AlRu₅ (P6̄m2, #187) by r2SCAN => volume 13.6 Å³/atom
ordered Mg₀.₈Zn₀.₂S (I4̄m2, #119) by PBEsol => volume 21.8 Å³/atom